{"compound": "surface step CH₃N(CH₂)CH₂C(CH₂)O* + O* → CH₂N(CH₂)CH₂C(CH₂)O* + OH* on the (111) face of copper", "method": "RPBE//rev-vdW-DF2", "remark": "not checked against measurements", "reaction energy E_rxn, non-interacting separate adsorbates [eV]": -0.05}